First-principles data

r2SCAN gives δ-K3AlF6 a mean K Bader volume of 19.5 Å3, a mean Al Bader volume of 3.0 Å3 and a mean F Bader volume of 15.7 Å3.
r2SCAN predicts that rhombohedral AgBi2IrO6 [#146] has a mean Ag Bader volume of 18.4 Å3, a mean Bi Bader volume of 17.7 Å3, a mean Ir Bader volume of 12.2 Å3 and a mean O Bader volume of 12.7 Å3.
r2SCAN predicts that orthorhombic CuTiTaS4 [#74] has a mean Cu Bader volume of 13.2 Å3, a mean Ti Bader volume of 9.5 Å3, a mean Ta Bader volume of 12.6 Å3 and a mean S Bader volume of 22.6 Å3.
r2SCAN predicts that orthorhombic Ti2V3Al3 [#47] has a mean Ti Bader volume of 11.7 Å3, a mean V Bader volume of 15.0 Å3 and a mean Al Bader volume of 17.3 Å3.
r2SCAN predicts that hexagonal Ba3Zn2Al4 [#187] has a mean Ba Bader volume of 31.1 Å3, a mean Zn Bader volume of 30.1 Å3 and a mean Al Bader volume of 30.5 Å3.
r2SCAN+rVV10 predicts that C2H5AgN2O5 [P21] has a mean Ag Bader volume of 18.9 Å3, a mean C Bader volume of 5.9 Å3, a mean O Bader volume of 14.1 Å3, a mean N Bader volume of 8.8 Å3 and a mean H Bader volume of 3.4 Å3.
r2SCAN+rVV10 predicts that trigonal Mg2ZrN2 [#164] has a mean Mg Bader volume of 12.5 Å3, a mean Zr Bader volume of 10.7 Å3 and a mean N Bader volume of 16.2 Å3.
r2SCAN+U gives tetragonal CrV2O4 [#88] a mean Cr Bader volume of 10.9 Å3, a mean V Bader volume of 8.0 Å3 and a mean O Bader volume of 11.9 Å3.
r2SCAN predicts that tetragonal Zr2TiNbN [#123] has a mean Zr Bader volume of 16.3 Å3, a mean Ti Bader volume of 13.0 Å3, a mean Nb Bader volume of 27.1 Å3 and a mean N Bader volume of 11.9 Å3.
r2SCAN+rVV10 predicts that monoclinic K2PuS3 [#12] has a mean K Bader volume of 21.0 Å3, a mean Pu Bader volume of 19.3 Å3 and a mean S Bader volume of 33.8 Å3.
r2SCAN gives monoclinic RbAg3Se2 [#12] a mean Rb Bader volume of 28.9 Å3, a mean Ag Bader volume of 19.9 Å3 and a mean Se Bader volume of 31.2 Å3.
r2SCAN+U gives monoclinic Ti3NbO8 [#10] a mean Ti Bader volume of 7.0 Å3, a mean Nb Bader volume of 9.5 Å3 and a mean O Bader volume of 12.4 Å3.
r2SCAN predicts that tetragonal Ta3PdAg [#107] has a mean Ta Bader volume of 16.6 Å3, a mean Pd Bader volume of 18.1 Å3 and a mean Ag Bader volume of 17.7 Å3.
r2SCAN+rVV10 predicts that monoclinic K2NaSbCl6 [#14] has a mean K Bader volume of 21.2 Å3, a mean Na Bader volume of 9.0 Å3, a mean Sb Bader volume of 18.3 Å3 and a mean Cl Bader volume of 34.2 Å3.
r2SCAN gives orthorhombic ScTi4N5 [#71] a mean Sc Bader volume of 8.1 Å3, a mean Ti Bader volume of 7.8 Å3 and a mean N Bader volume of 11.7 Å3.
r2SCAN gives CePd2Sn2 [P21/m] a mean Ce Bader volume of 22.9 Å3, a mean Pd Bader volume of 22.4 Å3 and a mean Sn Bader volume of 22.4 Å3.
r2SCAN+rVV10 gives monoclinic GaAsS4 [#14] a mean Ga Bader volume of 12.2 Å3, a mean As Bader volume of 14.3 Å3 and a mean S Bader volume of 29.6 Å3.
r2SCAN predicts that orthorhombic Mg6GaGe2 [#71] has a mean Mg Bader volume of 7.7 Å3, a mean Ga Bader volume of 51.1 Å3 and a mean Ge Bader volume of 49.7 Å3.
r2SCAN gives Y5PtIn4 [P4/mmm] a mean Y Bader volume of 17.7 Å3, a mean Pt Bader volume of 29.6 Å3 and a mean In Bader volume of 34.1 Å3.
r2SCAN+rVV10 gives rhombohedral Ba4La3YTe8 [#166] a mean Ba Bader volume of 29.3 Å3, a mean La Bader volume of 25.0 Å3, a mean Y Bader volume of 18.2 Å3 and a mean Te Bader volume of 47.6 Å3.
r2SCAN gives tetragonal FeCo7 [#123] a mean Fe Bader volume of 10.6 Å3 and a mean Co Bader volume of 11.0 Å3.
r2SCAN predicts that Ni2Sn2Sb [P21/m] has a mean Ni Bader volume of 14.0 Å3, a mean Sn Bader volume of 21.5 Å3 and a mean Sb Bader volume of 23.0 Å3.
r2SCAN+rVV10 gives monoclinic C10H8O4 [#15] a mean C Bader volume of 8.2 Å3, a mean H Bader volume of 4.8 Å3 and a mean O Bader volume of 16.6 Å3.
r2SCAN gives Ni3Zn [Pm-3m] a mean Ni Bader volume of 11.2 Å3 and a mean Zn Bader volume of 10.4 Å3.